DFT results

- CHC(O)CC(C)O(a) → CC(O)CC(C)O(a) + H(a) on the Mo(321) facet: harmonic transition-state theory on r2SCAN+rVV10//rev-vdW-DF2 (remark: the same calculation in rev-vdW-DF2 missed its lab check on barriers) log10 of the forward rate constant in s⁻¹ (200 °C) 5.0, log10 of the forward rate constant in s⁻¹ (300 °C) 6.4, log10 of the forward rate constant in s⁻¹ (400 °C) 7.5, log10 of the backward rate constant in s⁻¹ (300 °C, per site at unit coverages) 5.3
- dissociation of adsorbed CH$_3$NC into adsorbed CH$_2$NC and an adsorbed H atom on Ni-terminated δ-Ni$_2$Si(100) (axes b < a < c): harmonic transition-state theory on rev-vdW-DF2 (remark: this method missed its lab check on barriers) log10 of the forward rate constant in s⁻¹ (200 °C) 3.4, log10 of the forward rate constant in s⁻¹ (300 °C) 5.0, log10 of the forward rate constant in s⁻¹ (400 °C) 6.1, log10 of the backward rate constant in s⁻¹ (300 °C, per site at unit coverages) 9.2
- the reaction CCHCHO* → CHCHC* + O* on Ir(111): harmonic transition-state theory on rev-vdW-DF2 (remark: this method missed its lab check on barriers) log10 of the forward rate constant in s⁻¹ (200 °C) -2.7, log10 of the forward rate constant in s⁻¹ (300 °C) 0.0, log10 of the forward rate constant in s⁻¹ (400 °C) 1.9, log10 of the backward rate constant in s⁻¹ (300 °C, per site at unit coverages) 2.3
- elementary step H$_2$O* + * → OH* + H* on NbSi$_2$(10$\bar{1}$2) with Si termination: harmonic transition-state theory on RPBE//rev-vdW-DF2 (remark: a lower path, on which other bonds change too, may exist) log10 of the forward rate constant in s⁻¹ (200 °C) 4.9, log10 of the forward rate constant in s⁻¹ (300 °C) 6.0, log10 of the forward rate constant in s⁻¹ (400 °C) 6.9, log10 of the backward rate constant in s⁻¹ (300 °C, per site at unit coverages) -2.4, log10 of the reaction probability per collision from the gas (300 °C) -8.5
- reaction Rh(hfac)(CO)2* → Rh(hfac)(CO)* + CO* on Rh(211), hfac: hexafluoroacetylacetonate: harmonic transition-state theory on optB88-vdW//rev-vdW-DF2 (remark: the same calculation in rev-vdW-DF2 missed its lab check on barriers) log10 of the forward rate constant in s⁻¹ (200 °C) 10.5, log10 of the forward rate constant in s⁻¹ (300 °C) 10.8, log10 of the forward rate constant in s⁻¹ (400 °C) 11.0, log10 of the backward rate constant in s⁻¹ (300 °C, per site at unit coverages) 6.3, log10 of the reaction probability per collision from the gas (300 °C) 0.0
- surface reaction RhH(PF$_3$)$_4$_ads → RhH(PF$_3$)$_3$_ads + PF$_3$_ads at the Al/Rh-terminated (110) surface of RhAl: harmonic transition-state theory on r2SCAN+rVV10//rev-vdW-DF2 (remark: the same calculation in rev-vdW-DF2 missed its lab check on barriers) log10 of the forward rate constant in s⁻¹ (200 °C) 6.7, log10 of the forward rate constant in s⁻¹ (300 °C) 7.9, log10 of the forward rate constant in s⁻¹ (400 °C) 8.6, log10 of the backward rate constant in s⁻¹ (300 °C, per site at unit coverages) -22.9, log10 of the reaction probability per collision from the gas (300 °C) -3.9
- CH$_3$NCH* → CH$_2$NCH* + H* step on the Si-terminated IrSi(011) slab (axes b < a < c): harmonic transition-state theory on rev-vdW-DF2 (remark: this method missed its lab check on barriers) log10 of the forward rate constant in s⁻¹ (200 °C) 0.1, log10 of the forward rate constant in s⁻¹ (300 °C) 2.2, log10 of the forward rate constant in s⁻¹ (400 °C) 3.7, log10 of the backward rate constant in s⁻¹ (300 °C, per site at unit coverages) 7.6
- surface reaction SiHI$_2$_ads → SiHI_ads + I_ads on tetragonal MoSi$_2$(110) terminated by both Mo and Si atoms: harmonic transition-state theory on RPBE//rev-vdW-DF2 log10 of the forward rate constant in s⁻¹ (200 °C) 10.5, log10 of the forward rate constant in s⁻¹ (300 °C) 10.9, log10 of the forward rate constant in s⁻¹ (400 °C) 11.2, log10 of the backward rate constant in s⁻¹ (300 °C, per site at unit coverages) 11.1
- SiClCH3* → CH3* + SiCl* on Ni/Si-terminated NiSi(111): harmonic transition-state theory on rev-vdW-DF2 (remark: this method missed its lab check on barriers) log10 of the forward rate constant in s⁻¹ (200 °C) 1.4, log10 of the forward rate constant in s⁻¹ (300 °C) 3.3, log10 of the forward rate constant in s⁻¹ (400 °C) 4.6, log10 of the backward rate constant in s⁻¹ (300 °C, per site at unit coverages) -3.5
- the reaction SiCl2I* → SiClI* + Cl* on Co/Si-terminated CoSi(100): harmonic transition-state theory on r2SCAN+rVV10//rev-vdW-DF2 (remark: the same calculation in rev-vdW-DF2 missed its lab check on barriers; the slab's lower magnetic state isn't used) log10 of the forward rate constant in s⁻¹ (200 °C) 10.5, log10 of the forward rate constant in s⁻¹ (300 °C) 10.9, log10 of the forward rate constant in s⁻¹ (400 °C) 11.2, log10 of the backward rate constant in s⁻¹ (300 °C, per site at unit coverages) 9.5
- elementary step MoO$_2$I$_2$* + * → MoOI$_2$* + O* on Mo$_3$Si(110) with Si termination: harmonic transition-state theory on rev-vdW-DF2 (remark: this method missed its lab check on barriers; it probably has a faster way to split) log10 of the forward rate constant in s⁻¹ (200 °C) 5.6, log10 of the forward rate constant in s⁻¹ (300 °C) 7.0, log10 of the forward rate constant in s⁻¹ (400 °C) 7.9, log10 of the backward rate constant in s⁻¹ (300 °C, per site at unit coverages) 6.9, log10 of the reaction probability per collision from the gas (300 °C) 0.0
- elementary step CH$_3$OH* + * → CH$_2$OH* + H* on Mo$_5$Si$_3$(110) with Si termination: harmonic transition-state theory on optB88-vdW//rev-vdW-DF2 (remark: the same calculation in rev-vdW-DF2 missed its lab check on barriers) log10 of the forward rate constant in s⁻¹ (200 °C) 2.8, log10 of the forward rate constant in s⁻¹ (300 °C) 4.5, log10 of the forward rate constant in s⁻¹ (400 °C) 5.6, log10 of the backward rate constant in s⁻¹ (300 °C, per site at unit coverages) 2.6, log10 of the reaction probability per collision from the gas (300 °C) -6.9
- CCHCHCHCHCC(a) → CCHCHCCHCC(a) + H(a) on the Ru(10$\bar{1}$5) facet: harmonic transition-state theory on r2SCAN+rVV10//rev-vdW-DF2 (remark: the same calculation in rev-vdW-DF2 missed its lab check on barriers) log10 of the forward rate constant in s⁻¹ (200 °C) 9.7, log10 of the forward rate constant in s⁻¹ (300 °C) 10.4, log10 of the forward rate constant in s⁻¹ (400 °C) 10.9, log10 of the backward rate constant in s⁻¹ (300 °C, per site at unit coverages) 4.4
- bond scission step SiI$_3$OC(CH$_3$)(CHC(CH$_3$)(O))* → SiI$_2$OC(CH$_3$)(CHC(CH$_3$)(O))* + I* on the Ru/Si termination of CsCl-type RuSi(110): harmonic transition-state theory on RPBE//rev-vdW-DF2 (remark: a lower, chelated state may have been missed; it probably has a faster way to split; the reactant is unbound in this method, so this means little) log10 of the forward rate constant in s⁻¹ (200 °C) 10.6, log10 of the forward rate constant in s⁻¹ (300 °C) 10.9, log10 of the forward rate constant in s⁻¹ (400 °C) 11.2
- surface reaction CH$_3$C(ads) + O(ads) → CH$_2$C(ads) + OH(ads) on W(110): harmonic transition-state theory on rev-vdW-DF2 (remark: this method missed its lab check on barriers) log10 of the forward rate constant in s⁻¹ (200 °C, per site at unit coverages) -4.5, log10 of the forward rate constant in s⁻¹ (300 °C, per site at unit coverages) -1.6, log10 of the forward rate constant in s⁻¹ (400 °C, per site at unit coverages) 0.5, log10 of the backward rate constant in s⁻¹ (300 °C, per site at unit coverages) 9.6
- SiClOCH(CH$_2$N(CH$_3$)$_2$)(CH$_3$)* → dmap* + SiCl* on Si-terminated NiSi$_2$(111), dmap: 1-dimethylamino-2-propoxide: harmonic transition-state theory on r2SCAN+rVV10//rev-vdW-DF2 (remark: the same calculation in rev-vdW-DF2 missed its lab check on barriers) log10 of the forward rate constant in s⁻¹ (200 °C) 10.8, log10 of the forward rate constant in s⁻¹ (300 °C) 11.2, log10 of the forward rate constant in s⁻¹ (400 °C) 11.4, log10 of the backward rate constant in s⁻¹ (300 °C, per site at unit coverages) 8.6
- SiF$_3$N(CH$_3$)$_2$* dissociation into SiF$_2$N(CH$_3$)$_2$* and F* on the Si-terminated C49-TiSi$_2$(021) surface (a < c < b): harmonic transition-state theory on RPBE//rev-vdW-DF2 (remark: DFT didn't follow the whole path; the reactant is unbound in this method, so this means little) log10 of the forward rate constant in s⁻¹ (200 °C) 1.8, log10 of the forward rate constant in s⁻¹ (300 °C) 3.4, log10 of the forward rate constant in s⁻¹ (400 °C) 4.6
- the reaction Cu(acac)2* → Cu(CH3C(O)CHC(CH2)O)(acac)* + H* on Al-terminated θ-CuAl2(001) precovered with 1.1 acac per nm², 1.83 nm² cell, acac: acetylacetonate: harmonic transition-state theory on rev-vdW-DF2 (remark: this method missed its lab check on clean surfaces' barriers; it may split as it lands; may be too fast, as any rise to the separated fragments isn't counted) log10 of the forward rate constant in s⁻¹ (200 °C) 4.0, log10 of the forward rate constant in s⁻¹ (300 °C) 5.4, log10 of the forward rate constant in s⁻¹ (400 °C) 6.4
- decomposition of adsorbed Ti(CH$_3$CH(CH$_2$)CH$_3$)F$_3$ to adsorbed TiF$_3$ and CH$_3$CH(CH$_2$)CH$_3$ on the aluminum-terminated (110) surface of γ-TiAl: harmonic transition-state theory on optB88-vdW//rev-vdW-DF2 (remark: the same calculation in rev-vdW-DF2 missed its lab check on barriers) log10 of the forward rate constant in s⁻¹ (200 °C) 3.7, log10 of the forward rate constant in s⁻¹ (300 °C) 5.5, log10 of the forward rate constant in s⁻¹ (400 °C) 6.7, log10 of the backward rate constant in s⁻¹ (300 °C, per site at unit coverages) 9.7
- elementary reaction Ru(CH$_3$CH(CH$_2$)CH$_3$)Cl(CO)$_3$* → RuCl(CO)$_3$* + CH$_3$CH(CH$_2$)CH$_3$* on the Al termination of RuAl(100): harmonic transition-state theory on optB88-vdW//rev-vdW-DF2 (remark: the same calculation in rev-vdW-DF2 missed its lab check on barriers) log10 of the forward rate constant in s⁻¹ (200 °C) 8.3, log10 of the forward rate constant in s⁻¹ (300 °C) 9.2, log10 of the forward rate constant in s⁻¹ (400 °C) 9.9, log10 of the backward rate constant in s⁻¹ (300 °C, per site at unit coverages) 2.4
- splitting of adsorbed SiHCl$_2$ into adsorbed SiHCl and one chlorine adatom on the silicon-terminated (210) face of TiSi (axis lengths b < c < a): harmonic transition-state theory on RPBE//rev-vdW-DF2 log10 of the forward rate constant in s⁻¹ (200 °C) 11.3, log10 of the forward rate constant in s⁻¹ (300 °C) 11.6, log10 of the forward rate constant in s⁻¹ (400 °C) 11.8, log10 of the backward rate constant in s⁻¹ (300 °C, per site at unit coverages) 9.9
- elementary step SiHCl$_3$* + * → SiHCl$_2$* + Cl* on tetragonal WSi$_2$(112) with Si termination: harmonic transition-state theory on rev-vdW-DF2 (remark: this method missed its lab check on barriers) log10 of the forward rate constant in s⁻¹ (200 °C) 6.5, log10 of the forward rate constant in s⁻¹ (300 °C) 7.4, log10 of the forward rate constant in s⁻¹ (400 °C) 8.1, log10 of the backward rate constant in s⁻¹ (300 °C, per site at unit coverages) -4.4, log10 of the reaction probability per collision from the gas (300 °C) -5.4
- SiHN(CH$_3$)$_2$_ad → SiN(CH$_3$)$_2$_ad + H_ad on RhSi(011) (MnP-type, Si-terminated, axes b < a < c): harmonic transition-state theory on optB88-vdW//rev-vdW-DF2 (remark: the same calculation in rev-vdW-DF2 missed its lab check on barriers) log10 of the forward rate constant in s⁻¹ (200 °C) 6.8, log10 of the forward rate constant in s⁻¹ (300 °C) 8.1, log10 of the forward rate constant in s⁻¹ (400 °C) 9.0, log10 of the backward rate constant in s⁻¹ (300 °C, per site at unit coverages) 10.6
- reaction Ta(cyclo[CCHCHCHCH])(Cp)* → Ta(Cp)* + cyclo[CCHCHCHCH]* on Si-terminated TaSi2(10-12): harmonic transition-state theory on rev-vdW-DF2 (remark: this method missed its lab check on barriers) log10 of the forward rate constant in s⁻¹ (200 °C) 4.3, log10 of the forward rate constant in s⁻¹ (300 °C) 5.8, log10 of the forward rate constant in s⁻¹ (400 °C) 7.0, log10 of the backward rate constant in s⁻¹ (300 °C, per site at unit coverages) 1.7
- C$_2$H$_2$(a) → CHC(a) + H(a) on the Pt(111) facet: harmonic transition-state theory on optB88-vdW//rev-vdW-DF2 (remark: the same calculation in rev-vdW-DF2 missed its lab check on barriers) log10 of the forward rate constant in s⁻¹ (200 °C) 0.0, log10 of the forward rate constant in s⁻¹ (300 °C) 2.3, log10 of the forward rate constant in s⁻¹ (400 °C) 4.0, log10 of the backward rate constant in s⁻¹ (300 °C, per site at unit coverages) 7.1, log10 of the reaction probability per collision from the gas (300 °C) 0.0
- the reaction Mo(NH2)F6* → MoF6* + NH2* on Mo/N-terminated β-Mo2N(001): harmonic transition-state theory on rev-vdW-DF2 (remark: this method missed its lab check on barriers; the barrier may be too low, as DFT didn't follow the whole path) log10 of the forward rate constant in s⁻¹ (200 °C) 9.7, log10 of the forward rate constant in s⁻¹ (300 °C) 10.4, log10 of the forward rate constant in s⁻¹ (400 °C) 10.9, log10 of the backward rate constant in s⁻¹ (300 °C, per site at unit coverages) 5.6
- elementary step Al(CH$_2$CHCH$_2$)(N(CH$_3$)$_2$)* → Al(CH$_2$CHCH$_2$)* + N(CH$_3$)$_2$* over the Al/Ni-terminated NiAl(110) slab: harmonic transition-state theory on r2SCAN+rVV10//rev-vdW-DF2 (remark: the same calculation in rev-vdW-DF2 missed its lab check on barriers; the saddle has no imaginary mode on a rigid slab) log10 of the forward rate constant in s⁻¹ (200 °C) 2.7, log10 of the forward rate constant in s⁻¹ (300 °C) 4.7, log10 of the forward rate constant in s⁻¹ (400 °C) 6.0, log10 of the backward rate constant in s⁻¹ (300 °C, per site at unit coverages) 11.2
- surface reaction Hf(HBr)NBr_ads → HfNBr_ads + HBr_ads at the Hf/N-terminated (100) surface of HfN: harmonic transition-state theory on RPBE//rev-vdW-DF2 (remark: the program warned about an electronic state; freeing the products takes more than this barrier; a reactant or product has no intact minimum; further bonds break past the saddle) log10 of the forward rate constant in s⁻¹ (200 °C) 10.6, log10 of the forward rate constant in s⁻¹ (300 °C) 11.0, log10 of the forward rate constant in s⁻¹ (400 °C) 11.3
- reaction Al(EtCp)I* → AlI* + (EtCp)* on Al/Co-terminated CoAl(110): harmonic transition-state theory on rev-vdW-DF2 (remark: this method missed its lab check on barriers) log10 of the forward rate constant in s⁻¹ (200 °C) 7.5, log10 of the forward rate constant in s⁻¹ (300 °C) 8.4, log10 of the forward rate constant in s⁻¹ (400 °C) 9.1, log10 of the backward rate constant in s⁻¹ (300 °C, per site at unit coverages) 8.4
- the reaction Ta(NH)Cl4* + H* → Ta(NH)Cl3* + HCl* on N-terminated ε-TaN(10-11): harmonic transition-state theory on optB88-vdW//rev-vdW-DF2 (remark: the same calculation in rev-vdW-DF2 missed its lab check on barriers; a bond is so stretched that an adsorbate may be little more than its pieces; the barrier may be far too high, as the path may not begin at the reactant's lowest pose; only an estimate, as no saddle converged; a reactant or product has no intact minimum) log10 of the forward rate constant in s⁻¹ (200 °C, per site at unit coverages) -13.2, log10 of the forward rate constant in s⁻¹ (300 °C, per site at unit coverages) -8.6, log10 of the forward rate constant in s⁻¹ (400 °C, per site at unit coverages) -5.4
- CCHCHO(a) → CCHCO(a) + H(a) on the Co(0001) facet: harmonic transition-state theory on rev-vdW-DF2 (remark: this method missed its lab check on barriers) log10 of the forward rate constant in s⁻¹ (200 °C) 9.0, log10 of the forward rate constant in s⁻¹ (300 °C) 9.7, log10 of the forward rate constant in s⁻¹ (400 °C) 10.1, log10 of the backward rate constant in s⁻¹ (300 °C, per site at unit coverages) 8.9
- elementary step Al(C$_2$H$_5$)Cl* + * → Al(C$_2$H$_5$)* + Cl* on Al$_3$Ta(110) with Al termination: harmonic transition-state theory on r2SCAN+rVV10//rev-vdW-DF2 (remark: the same calculation in rev-vdW-DF2 missed its lab check on barriers; no saddle was found on the path) log10 of the forward rate constant in s⁻¹ (200 °C) 7.7, log10 of the forward rate constant in s⁻¹ (300 °C) 8.7, log10 of the forward rate constant in s⁻¹ (400 °C) 9.5